Calculated properties

## ordered In₀.₄Al₀.₆P(100) in Cmc2₁
DFT (r2SCAN) results
γ_surf: 0.72 J m-2

## cubic aluminum antimonide(100)
r²SCAN+rVV10 results
γ_surf: 0.99 J m-2

## PbSnP₄N₈(111) in Cm
r²SCAN+rVV10 results
remark: may be polar
γ_surf: 1.49 J m-2

## MgCdSiS4 in I-4, (112) surface
r²SCAN+rVV10 results
γ_surf: 0.71 J m-2

## Zr₃WRe₅(101̄4) in R3̄m
DFT (r2SCAN) results
γ_surf: 3.09 J m-2

## tetragonal barium molybdate(114)
DFT (r2SCAN) results
γ_surf: 0.55 J m-2

## Th₃UC₄(001) in P4/mmm
r²SCAN+rVV10 results
γ_surf: 1.11 J m-2

## MgRu3 in P-3m1, (0001) surface
DFT (r2SCAN) results
γ_surf: 0.85 J m-2

## RaAcS₂(0001) in R3̄m
DFT (r2SCAN) results
γ_surf: 0.69 J m-2

## Na₂Ba₃Ca₅B₆N₁₂(112̄0) in R3̄m
DFT (r2SCAN) results
remark: may be polar
γ_surf: 1.09 J m-2

## thallium indium diselenide (TlInSe₂) in R3̄m, (101̄4) surface
r²SCAN+rVV10 results
γ_surf: 0.36 J m-2

## LaWN3 in R3c, (02-21) surface
DFT (r2SCAN) results
γ_surf: 1.46 J m-2

## LiRhAl2 in Fm-3m, (331) surface
r²SCAN+rVV10 results
γ_surf: 1.64 J m-2

## Sm₄Re₃Al₅(021) in P2₁/m
DFT (r2SCAN) results
γ_surf: 1.49 J m-2

## BiCuCl₂F₂(031) in C2/c
DFT (r2SCAN) results
γ_surf: 0.08 J m-2

## CsBaSr2Mg7Al9N16 in P1, (010) surface
DFT (r2SCAN) results
γ_surf: 1.43 J m-2